crystal; space group; system; method; remark; result
CaNa2S2; P-3m1; -; PET-OMat-S+D3(BJ) (machine-learned potential); -; lowest zone-center optical phonon frequency (negative if imaginary) 137.6 cm-1
SnGeO4; I-4m2; -; DFT-PBEsol; doubtful: two programs disagree under PBEsol; "lattice thermal conductivity (κ_xx + κ_yy + κ_zz)/3 at 300 K 10.92 W m-1 K-1; in-plane (⊥ c) lattice thermal conductivity at 300 K 11.50 W m-1 K-1; lattice thermal conductivity in the c direction at 300 K 9.766 W m-1 K-1; mean κ_lat of the monoisotopic crystal at T = 300 K 11.06 W m-1 K-1"
ScGaLi₂O₄; I4̄, #82; on the lattice of Li2GaAlO4; MACE-MPA-0 (machine-learned potential); -; lowest zone-center optical phonon frequency (negative if imaginary) 203.7 cm-1
LaSbAs₂O₈; I4̄, #82; -; DFT-PBEsol; -; theoretical VBM–CBM gap 2.88 eV
Al₃CuRu₂; P4/mmm, #123; -; DFT-r2SCAN; -; volume per atom 13.2 Å^3/atom
LaInF6; R-3; -; DFT-r2SCAN; -; "ε_∞ (isotropic average) 1.960; mean long-wavelength refractive index 1.400; Δn (n_e − n_o) 0.000"
Ga₃InNAs₃; Pm, #6; +2% biaxial strain in the (010) plane; DFT-r2SCAN; -; volume per atom 21.2 Å^3/atom
ZnRu₆Si; P4/mmm, #123; on the lattice of Fe6ZnSi; HISS; -; DOS within ~0.2 eV of E_F 0.245 states/eV per atom
AgGaGe5; P4/mmm; -; LAK; -; DOS within ~0.2 eV of E_F 0.415 states/eV per atom
LiAu₃; P4/mmm, #123; -; HISS; doubtful; Fermi velocity averaged over the Fermi surface 12.27 10⁵ m/s
Cu₃Fe; P4/mmm, #123; -; vdW-DF-cx; -; "DOS within ~0.4 eV of E_F 1.010 states/eV per atom; largest atomic spin magnetic moment 2.753 μ_B"
Sr2LaFeO6; Fm-3m; -; LAK; not the ground state; largest atomic spin magnetic moment 2.841 μ_B
AuCaSrSb; F4̄3m, #216; -; DFT-r2SCAN; -; bulk modulus K 45 GPa
GaIn₃YN₅; R3m, #160; -; DFT-PBEsol; -; "elastic stiffness constant C33 256.3 GPa; elastic stiffness constant C44 18.72 GPa; Voigt-Reuss-Hill Poisson ratio ν_VRH 0.372; longitudinal wave velocity of the polycrystalline aggregate 5.422 km s⁻¹; isotropic aggregate V_S 2.449 km s⁻¹; θ_D from elastic constants 332.5 K"
Hg2SeTe; P3m1; on the lattice of Cd2SeTe; DFT-r2SCAN; -; "average nearest-neighbor distance 2.723 Å; mean bond length between the Hg site and its 4 nearest neighbours 2.751 Å"
AuPtLa₂; Amm2, #38; -; DFT-PBEsol; -; "Voigt-Reuss-Hill Poisson ratio ν_VRH 0.402; longitudinal wave velocity of the polycrystalline aggregate 3.135 km s⁻¹; isotropic aggregate V_S 1.268 km s⁻¹; θ_D from elastic constants 145.3 K"
Ta2CoAl3; R-3m; at 7.5 GPa; r2SCAN+rVV10; -; volume per atom 13.9 Å^3/atom
Al₂YSc₂N₅; R3̄m, #166; -; DFT-PBEsol; -; "elastic stiffness constant C13 97.39 GPa; elastic stiffness constant C33 458.6 GPa; elastic stiffness constant C44 128.8 GPa; Voigt-Reuss-Hill Poisson ratio ν_VRH 0.240; longitudinal wave velocity of the polycrystalline aggregate 9.108 km s⁻¹; isotropic aggregate V_S 5.328 km s⁻¹"
SrSi₄O₉; C2, #5; -; DFT-HSE06; -; theoretical direct gap E_g,dir 6.565 eV
VNiP₂; P6₃/mmc, #194; -; DFT-PBEsol; -; "elastic stiffness constant C33 349.1 GPa; elastic stiffness constant C44 143.3 GPa; Voigt-Reuss-Hill Poisson ratio ν_VRH 0.274; longitudinal wave velocity of the polycrystalline aggregate 7.608 km s⁻¹; isotropic aggregate V_S 4.245 km s⁻¹; θ_D from elastic constants 605.5 K"
V3Nb3Ir2; R32; -; HSEsol+SOC; -; DOS within ~0.2 eV of E_F 0.383 states/eV per atom
AlZnSr₄; P4/mmm, #123; -; SCAN; doubtful: it includes the strain energy of another functional's geometry; heat of formation -0.13 eV atom⁻¹
CuLaCa₂; P4mm, #99; -; PET-OMat-S (machine-learned potential); -; "modulus of rigidity (Hill average) 13.02 GPa; Young's modulus (Voigt–Reuss–Hill average) 33.38 GPa; elastic stiffness constant C11 47.57 GPa; elastic stiffness constant C12 11.93 GPa; elastic stiffness constant C13 18.47 GPa; elastic stiffness constant C33 36.56 GPa"
Ir₂Rh; I4/mmm, #139; on the lattice of RhCu2; vdW-DF2; -; "DOS within ~0.2 eV of E_F 1.104 states/eV per atom; Fermi velocity averaged over the Fermi surface 5.795 10⁵ m/s"
ZnAuLa₂Si₂; P6̄m2, #187; -; HSEsol; -; DOS within ~0.2 eV of E_F 0.667 states/eV per atom
In₃Se₂S₂; C2/m, #12; -; DFT-HSE06; -; volume per atom 24.0 Å^3/atom
WSe₃; Pm3̄m, #221; +2.4% biaxial strain in the (001) plane; GFN1-xTB (tight binding); without LO-TO splitting; highest-frequency Γ mode without LO–TO splitting 278 cm-1
Ca3Mg3Zn2; P-62m; -; DFT-PBEsol; -; volume per atom 26.1 Å^3/atom
Hg₂MgTe₃; Imm2, #44; -; DFT-HSE06; without LO-TO splitting; highest-frequency Γ mode without LO–TO splitting 245 cm-1
K5BrI4; I4/mmm; -; DFT-r2SCAN; -; hole effective mass (harmonic mean over directions) 1.330 m0
inverse Heusler GaNiMn₂; F4̄3m, #216; -; r2SCAN-L; -; "DOS within ~0.2 eV of E_F 1.427 states/eV per atom; Fermi velocity averaged over the Fermi surface 1.913 10⁵ m/s; DOS spin polarization near E_F -71.23 %; largest atomic spin magnetic moment 3.501 μ_B"
InLiCs₂Cl₆; P3̄m1, #164; -; DFT-r2SCAN; -; ε_s 7.6